Computed values

| compound | space group | case | method | remark | result |
|---|---|---|---|---|---|
| Mn2TiS4 | C2/m | (010) surface, 8.2 Å film | HSE03 | - | net magnetization 1.37 μB per atom |
| CuInSTe | Cc, monoclinic | (010) surface plane, slab thickness = 12.4 Å | PET-MAD-S 1.6 (machine-learned potential) | - | surface formation energy 0.40 J/m^2 |
| MgCdZnS3 | P63mc | (10-10) surface, 3.4 Å film | HSE03 | - | CBM depth below vacuum 3.32 eV |
| BaMg₂Au | Cmcm, orthorhombic | (001) surface plane, slab thickness = 8.4 Å | DFT (PBEsol) | - | work function Φ 3.19 eV |
| Ni7Al3 | C2/m | - | r²SCAN+rVV10 | - | DOS within ~0.2 eV of EF 0.739 states/eV per atom |
| Mg₆Pd₂Cu | P3̄m1, trigonal | (112̄0) surface plane, slab thickness = 6.9 Å | DFT (r2SCAN) | - | DOS within ~0.2 eV of EF 0.467 states/eV per atom |
| Ca₂Cu₃ | - | (101̄0) slab, around 11 angstroms thick, outermost calcium swapped out for lithium | HISS | doubtful | DOS within ~0.2 eV of EF 0.511 states/eV per atom |
| BaCa₂Mg₉ | C2/m, monoclinic | Cd substitutional on Mg (site 2 of 3), sublattice concentration 1/27 | DFT (r2SCAN) | - | DOS within ~0.4 eV of EF 0.584 states/eV per atom |
| In₄Ga₂SbP₅ | C2, monoclinic | - | hybrid DFT (HSE06) | - | computed energy gap 1.09 eV |
| Ba₂ThAg₂Se₅ | C2/m, monoclinic | (010) surface plane, slab thickness = 6.5 Å | hybrid DFT (HSE06) | - | ionization potential (IP) 4.71 eV |
| zinc-blende BP | F4̄3m, cubic | Br substitutional on P, sublattice concentration 1/27 | TPSS | doubtful: the moment doesn't fit the electron count, so bands are partly filled on this k-mesh | net spin magnetization integrated over the cell 0.667 μB; highest spin moment of any atom 0.039 μB |
| MgTi₄N₅ | Immm, orthorhombic | (001) surface plane, slab thickness = 14.9 Å | DFT (r2SCAN) | - | work function Φ 3.16 eV |
| CdSn₇O₈ | P4mm, tetragonal | Au substitutional on Sn (site 1 of 7), sublattice concentration 1/14 | HSE06+D3(BJ) | doubtful: the cells may differ in a second way, such as a distortion that only some of them made, so their differences needn't come from the stated change | substitution energy E_sub 1.49 eV |
| ZrNbRuC | P6̄m2, hexagonal | W substitutional on Nb, sublattice concentration 1/8 | optB88-vdW | doubtful: it includes the strain energy of another functional's geometry | substitution energy E_sub 0.74 eV |
| Cu₂InAlTe₄ | I4̄, tetragonal | (100) surface plane, slab thickness = 9.1 Å | HISS+SOC | - | computed minimum vertical band gap 1.897 eV |
| ZrTiNb₂Mn₈ | P3m1, trigonal | - | MS1 | doubtful: the cells may be in different spin or electronic states, so their differences needn't come from the stated change | DOS within ~0.4 eV of EF 1.287 states/eV per atom |
| PbGeN₆Br₂ | Pm, monoclinic | - | hybrid DFT (HSE06) | doubtful: it relaxed to a cell whose proportions differ from the given one's by over 8% | electron effective mass 0.84 mₑ |
| ordered Mg₀.₅Hg₀.₅S | Cm, monoclinic | - | DFT (PBEsol) | - | shortest interatomic distance 2.390 Å |
| In2Al3PAs4 | Cm | - | MACE-MPA-0 (machine-learned potential) | - | bulk modulus K 71 GPa |
| Ti₅WCo₄ | P4/mmm, tetragonal | (110) surface plane, slab thickness = 4.3 Å | DFT (r2SCAN) | - | surface formation energy 2.13 J/m^2 |
| Ca₅In | P4/mmm, tetragonal | - | hybrid DFT (HSE06) | - | DOS within ~0.4 eV of EF 0.708 states/eV per atom |
| Cu₂SnS₃ | Cmc2₁, orthorhombic | (100) surface plane, slab thickness = 11.4 Å | HSEsol | - | CBM depth below vacuum 4.41 eV |
| Ta₃NbV | C2/m, monoclinic | (010) surface plane, slab thickness = 4.5 Å | DFT (r2SCAN) | - | surface formation energy 2.46 J/m^2 |
| TiCoAl₄ | Amm2, orthorhombic | (010) surface plane, slab thickness = 9.8 Å | DFT (PBEsol) | - | work function Φ 4.28 eV |